{"formula": "C8H10N2O3", "sg": "Cc", "case": "at 2 GPa", "xc": "HSE06+D3(BJ)", "calculated band gap [eV]": 3.5}
{"formula": "Re2AlGaSi2", "sg": "Pmma", "xc": "HSE06", "energy relative to the P4mm order [meV/atom]": 5.418}